Computed values

Q: What does hybrid DFT (HSE06) give for Ba3BN3 (P4/mmm)?
A: The calculated direct band gap is 1.42 eV.